With MACE-MPA-0 (machine-learned potential), we obtain for Pd3TeS3Se2 (Cm) (remark: without LO-TO splitting) a highest optical phonon frequency at Γ of 256 cm^-1.
Calculations on AlZn2Ni3 (Cmmm) with r2SCAN (remark: without LO-TO splitting) yield a highest optical phonon frequency at Γ of 334 cm^-1.
With r2SCAN, we obtain for GeP2 (Pa-3) (at 16 GPa) (remark: without LO-TO splitting) a highest optical phonon frequency at Γ of 535 cm^-1.
Calculations on CsRb2BiF6 (R3) (+0.5% biaxial strain in the (0001) plane) with r2SCAN (remark: without LO-TO splitting) yield a highest optical phonon frequency at Γ of 426 cm^-1.
With r2SCAN, we obtain for Ca2NaKBr6 (R3) (on the lattice of KNaSr2Br6) (remark: without LO-TO splitting) a highest optical phonon frequency at Γ of 186 cm^-1.
Calculations on Mg4P2O (I4/mmm) with MACE-MPA-0 (machine-learned potential) (remark: without LO-TO splitting) yield a highest optical phonon frequency at Γ of 532 cm^-1.
Calculations on InAu2 (I4/mmm) with PBEsol (remark: without LO-TO splitting) yield a highest optical phonon frequency at Γ of 151 cm^-1.
With r2SCAN, we obtain for ZrNbCN (R3m) (remark: without LO-TO splitting) a highest optical phonon frequency at Γ of 622 cm^-1.